Simulation summary

gaseous CH3CF2CH3, name: 2,2-difluoropropane by ωB97M-V//ωB97X-D3(BJ) => IP_vert 12.00 eV, adiabatic IP 11.07 eV
Al_6/CH₃–Si(111) (one CH₃ on each top-layer Si atom), unreacted with the surface by HSE06+D3(BJ)//r2SCAN+rVV10 (remark: the same calculation in r2SCAN+rVV10 missed its lab check) => energy of the heaped or upright form less the flat-lying form -0.75 eV
ion-pair production in the gas phase (e + Pt(C₂H₄)(CO)₃ → C₂H₄⁺ + Pt(CO)₃⁻ + e) by ωB97M-V//ωB97X-D3(BJ) (remark: not checked against measurements) => E_th (thermochemical, 0 K) 9.46 eV
free-standing Hf₀.₅Zr₀.₅O₂ slab (parent phase: monoclinic P21/c, orientation: (1̄11), cation layers: 5), Hf and Zr in alternate planes, with 1 NH3 taken up on each face per 44 Å² cell by r2SCAN+rVV10 (remark: not checked against measurements) => cation interlayer distance d_1,2, counted from the surface and averaged over the two sides of the slab 3.155 Å, cation interlayer distance d_2,3, counted from the surface and averaged over the two sides of the slab 3.145 Å
gas-phase reaction Pt(MeCp)Me3 + H2 → Pt(MeCp)HMe2 + CH4 by r2SCAN-D4//PBE0-D3(BJ) (remark: not checked against measurements; oxidative addition wasn't searched) => ΔH^‡ at 298 K for one step, referenced to isolated reactants 151.9 kJ/mol
ZnO:Ca (P63mc, [Ca] = 1.2×10²¹ cm⁻³, 2.78% of Zn sites), periodic array of neutral dopants, at the undoped r2SCAN lattice, no spin-orbit coupling by TASK on r2SCAN geometries (remark: not checked against measurements) => electron–dopant scattering potential (rms matrix element × cell volume) for states 0.60 Å⁻¹ apart and 1.05 eV from the band edge 52 eV Å³
one Mo atom filling a monovacancy 2.2 Å beneath the Ir(111) surface by BEEF-vdW on rescaled rev-vdW-DF2 geometries (remark: the same calculation in rev-vdW-DF2 missed its lab check on pure metals) => ΔE_sub (Mo from Mo(s), Ir to Ir(s)) -1.67 eV, solute segregation energy (zero at the corresponding site 4.4 Å deep, negative where this site is more stable) -0.45 eV
β-Si3N4(0001) with 6.0 OH and 6.0 NH per nm², carrying the product of O-H* + MoO2(acac)2 → O-MoO2(acac)* + Hacac, reaction MoO2(acac)* + H2 → MoHO(OH)(acac)*, 1.50 nm² cell, gas at 10 Pa by transition-state theory on rev-vdW-DF2//r2SCAN+rVV10 (remark: not checked against measurements; the product can fall back, so it assumes a further step that takes 1 s; the slab has a lower form; with estimated vibrations) => base-10 logarithm of the per-site net rate in s⁻¹ at 150 °C, assuming no competing reactions -17.5, base-10 logarithm of the per-site net rate in s⁻¹ at 250 °C, assuming no competing reactions -16.3, base-10 logarithm of the per-site net rate in s⁻¹ at 350 °C, assuming no competing reactions -15.6, base-10 logarithm of the per-site net rate in s⁻¹ at 450 °C, assuming no competing reactions -15.1
gas-phase reaction Al(iBu)3 + HF → Al(iBu)2F + isobutane by ωB97M-V//PBE0-D3(BJ) (remark: not checked against measurements; the reactants first form a complex; the barrier from the reactants' complex may be much higher) => ΔH^‡ at 298 K for one step, referenced to isolated reactants -25.3 kJ/mol, single-step activation free energy from separated reactants at 298 K and 1 bar 16 kJ/mol, single-step activation free energy from separated reactants at 500 K and 1 bar 44 kJ/mol, single-step activation free energy from separated reactants at 700 K and 1 bar 73 kJ/mol
CHCHCHC(CH)CHC adsorbed on Ru(0001) by rev-vdW-DF2 => minimum adsorbate–surface C–Ru distance 1.97 Å, minimum adsorbate–surface H–Ru distance 1.96 Å, longest carbon-carbon bond length in the adsorbate 1.48 Å, d_C–H of the adsorbed species 1.16 Å
C (Fd3̄m), B on a lattice site, charge -1, no free-carrier scattering, 1e20 defects/cm³ by HSE06 (partly with r2SCAN force constants) + T-matrix and Boltzmann transport (remark: the same calculation in r2SCAN missed its lab check on dopants that give free carriers) => κ_lat at 300 K with the defects modeled as pure mass disorder 2580 W/m·K, LTC at 300 K with the defect modelled solely by changes in interatomic force constants 2250 W/m·K
the Al vacancy on Al/Lu-terminated L12 Al3Lu(111), ideal cut by RPBE (remark: not checked against measurements; this ideal face wouldn't be stable in equilibrium) => effective formation energy E_f,eff at T = 300 °C, referenced to the stoichiometric bulk 0.68 eV
dissociation of SiOCl₂ into SiCl₂ and O in the gas phase by r2SCAN-D4//ωB97X-D3(BJ) (remark: not checked against measurements) => D_0 5.63 eV
the gas-phase dissociative ionization e⁻ + WOCl4(AsH3) → WOCl3(AsH3) + Cl⁺ + 2 e⁻ by B2GP-PLYP-D3(BJ)//ωB97X-D3(BJ) (remark: not checked against measurements) => E_th (thermochemical, 0 K) 15.57 eV
amorphous phase of InGaZnO₄ (270 K/ps quench), In atom (bonded to 6 O; 3.84 Å from the defect) at an O vacancy holding two H (charge +2; as one H on metal and a hydroxyl; the missing O was bonded to 2 In, 1 Ga and 1 Zn; nearest metals Ga at 1.7 Å, Zn at 2.2 Å, In at 2.3 Å, In at 2.3 Å and In at 3.7 Å) by HSE06 on r2SCAN geometries (remark: such values missed their lab check, which had only other elements; a learned potential made the glass; the sign means little, as η is near 1) => QCC C_Q for In-115 -166 MHz
h-BN, substitutional P on the N site by r2SCAN+rVV10 => d_NN(P–B) at q = +1 1.82 Å, P dopant offset from the lattice site at q = +1 1.01 Å, d_NN(P–B) at q = 0 1.81 Å, P dopant offset from the lattice site at q = 0 0.94 Å, d_NN(P–B) at q = -1 1.82 Å, P dopant offset from the lattice site at q = -1 1.14 Å
amorphous oxide with a metal composition of In:Ga:Zn = 1:3:6, O atom (of a hydroxyl; neighbours Zn at 2.00 Å (which has 4 O), Zn at 2.12 Å (5 O), Zn at 2.19 Å (5 O); H at 0.990 Å; 0.99 Å from the defect) at interstitial H (charge +1; as a hydroxyl; nearest metals Zn at 2.4 Å, Zn at 2.5 Å, Zn at 2.6 Å, Zn at 2.8 Å and Zn at 2.9 Å) by LAK ΔSCF on r2SCAN geometries (remark: a learned potential made the glass; includes a lasting rearrangement of the glass; without the cell's charged background, about 0.2 eV higher per unit of positive charge) => O 1s core-level shift (CLS) from the mean O binding energy in the pristine film 1.38 eV
Ir2 cluster adsorbed on monolayer MoS₂, unreacted with the surface by PBEsol (remark: the same calculation in r2SCAN+rVV10 missed its lab check; rests on an intact structure that is metastable against reacting with the surface) => energy of the heaped or upright form less the flat-lying form 1.33 eV
3C-SiC (F-43m), S on C's site, charge +2, no free-carrier scattering, 1e20 defects/cm³ by PBEsol (partly with r2SCAN force constants) + T-matrix and Boltzmann transport (remark: the same calculation in r2SCAN missed its lab check on dopants that give free carriers) => average inverse relaxation time for phonon-defect scattering at 2 THz (mass term only) 0.040 ns⁻¹, average inverse relaxation time for phonon-defect scattering at 3 THz (mass term only) 0.23 ns⁻¹, average inverse relaxation time for phonon-defect scattering at 4 THz (mass term only) 0.86 ns⁻¹, average inverse relaxation time for phonon-defect scattering at 6 THz (mass term only) 7.5 ns⁻¹, average inverse relaxation time for phonon-defect scattering at 8 THz (mass term only) 32 ns⁻¹, average inverse relaxation time for phonon-defect scattering at 12 THz (mass term only) 16 ns⁻¹
amorphous oxide with a metal composition of In:Ga:Zn = 4:2:3, Zn atom (neighbours O at 1.92, 1.98, 2.13 and 2.29 Å; H at 1.69 Å; nearest metal Ga at 2.99 Å; 1.69 Å from the defect) at interstitial H (charge -1; as H on metal; nearest metals Zn at 1.7 Å, In at 2.0 Å, Ga at 2.5 Å, Zn at 3.0 Å and In at 3.1 Å) by HSE06 on r2SCAN geometries (remark: such values missed their lab check; a learned potential made the glass; usually not the lowest form at this charge; includes a lasting rearrangement of the glass) => ⁶⁷Zn NQCC (C_Q) 18.1 MHz, asymmetry parameter η of the electric field gradient tensor 0.47
wet chemical oxidation of the Si-Si bond of SiH₂(OH)-SiF₃ (Si cluster model) with aqueous H₂O₂, 3 further explicit waters, etchant at 1 mol/L, multistep oxidation by PBE0-D3(BJ)/SMD//B3LYP-D4 (remark: this method missed its lab check) => Gibbs energy of activation at 25 °C taken as the largest increase from the reactants or any preceding minimum 36.3 kJ/mol, log10(k_Eyring/s⁻¹) per bond at 25 °C with 1 mol/L etchant 6.4
clean Ge(100)-p(2×2) surface with asymmetric dimers, surface Ge atom (bonded to H and 3 Ge; 0.4 Å below the adsorbate-free surface's top heavy atom) beside reacted trisilylamine (split into H8NSi3 (on Ge) and H (on Ge)), coverage 0.78 per nm² by r2SCAN ΔSCF on r2SCAN+rVV10 geometries (remark: its lab check passed, but had no case like this; a 3p hole stands in for the 3d one; other products may be lower) => Ge 3d5/2 BE (vs. E_vac of the adsorbate-free surface, one-point calibration to experiment) 33.86 eV, Ge 3d5/2 core-level shift with respect to the substrate line 0.06 eV, initial-state component of the Ge 3d5/2 binding energy shift with respect to the substrate line -0.13 eV, relaxation contribution to the Ge 3d5/2 chemical shift with respect to the substrate peak 0.19 eV
dissociation of adsorbed SiClI into SiI* and Cl* on Si-terminated CoSi₂(111) by RPBE//rev-vdW-DF2 (remark: not checked against measurements) => reaction energy E_rxn, non-interacting separate adsorbates -0.11 eV
Al₃Nb (I4/mmm), hydrogen trapped by the aluminum vacancy, the lowest of the inequivalent Al sites, H next to 2 Nb and 2 Al by r²SCAN (remark: it has a very soft mode at the vacancy, so its vibrations are rough) => ħω_min of the three H normal modes (frozen host) 26 meV, intermediate ħω of the three localized H modes in a rigid host lattice 103 meV, highest H vibrational frequency ħω in the rigid-lattice approximation 119 meV
the third transition state in the aqueous cleavage of the Si-As bond of Si(OH)3-AsH2 (a cluster model of arsenic-doped silicon) by F⁻, 3 further explicit waters, etchant at 1 mol/L, associative path; at this point: H transfer by ωB97M-V/SMD//B3LYP-D4 => q_IAO(central Si) 1.97 e, IAO partial charge of the leaving arsenic atom -0.44 e
one Ar atom on free-standing pristine monolayer 1H-WS2, at the transition state for passing through by r2SCAN+rVV10 => total magnetic moment μ_tot (spin contribution) 0.00 μB
bare TiN(100), ordered monolayer of the carboxylic acid C9H18O2 (R-COOH → RCOO* + ½ H2, R = octyl), 4.48 molecules per nm², 2 per cell by r2SCAN+rVV10 on rev-vdW-DF2 geometries (remark: not checked against measurements) => monolayer formation energy per molecule from the uncoated substrate and the vapor (negative values favorable) -3.15 eV, bare-surface work function Φ_0 2.79 eV
10-cation-layer free-standing (112̄0) slab of hexagonal wurtzite AlN (P63mc), with 4 H2O taken up on each face per 27 Å² cell by r2SCAN+rVV10 (remark: not checked against measurements) => cation interlayer distance d_1,2, counted from the surface and averaged over the two sides of the slab 1.586 Å, cation interlayer distance d_2,3, counted from the surface and averaged over the two sides of the slab 1.533 Å, cation interlayer distance d_3,4, counted from the surface and averaged over the two sides of the slab 1.561 Å, cation interlayer distance d_4,5, counted from the surface and averaged over the two sides of the slab 1.546 Å, cation interlayer distance d_5,6, counted from the surface and averaged over the two sides of the slab 1.555 Å
CH₃CFCH⁺ + H + 2e⁻ channel in electron ionization of gas-phase CH₃CF=CH₂, parent molecule: 2-fluoropropene by B2GP-PLYP-D3(BJ)//ωB97X-D3(BJ) (remark: this method's mean absolute error is over its lab check's limit) => E_th (thermochemical, 0 K) 13.86 eV
an O vacancy with added 2 F near the interface of amorphous HfO2 on amorphous SiO2, 0.3 Å into the amorphous HfO2 from interface 1 by HSE06 (remark: one site in one model; a lower structure may be missing; not checked against measurements) => E_B (bound if positive) relative to 2 separate interstitial F atoms at 4.8 Å in a-SiO₂, for E_F = E_VBM(a-HfO₂) 1.10 eV, dissociation energy into 2 separate interstitial F atoms 4.8 Å into amorphous SiO₂ (positive if bound), Fermi level at midgap in amorphous HfO₂ 5.55 eV
hydroxylated monoclinic HfO₂(1̄11) with terminal and bridging OH densities of 2.3 and 2.3 nm⁻² respectively, band of the skeletal bend at Si bonded to two C, N and O (the lower in wavenumber of 2 such; 2 modes per cell) at the reacting site after the step O-H* + SiMe2(NMe2)2 → O-SiMe2(NMe2)* + HNMe2, 1.3 nm² cell by PBEsol (remark: such values missed their lab check in r2SCAN+rVV10; the product may have lower forms; less sure, as it couples to atoms that were held) => intensity-weighted ⟨ν̃_harm⟩ 349 cm⁻¹
loss of one H atom from adsorbed CH₃CH(CH₃)O to the surface, forming CH₃C(CH₃)O* and H*, on Si-terminated TiSi₂ (C54) (111) by optB88-vdW//rev-vdW-DF2 (remark: the same calculation in rev-vdW-DF2 missed its lab check) => E_TS − E_IS, with the adsorbed reactant as initial state 1.36 eV